Calculated properties

formula  symmetry  method  optical reflectivity R at 450 nm [%]  optical reflectivity R at 550 nm [%]  optical reflectivity R at 633 nm [%]  optical reflectivity R at 650 nm [%]
Mo2Fe3Ni  No. 194  DFT-r2SCAN  63  63  63  63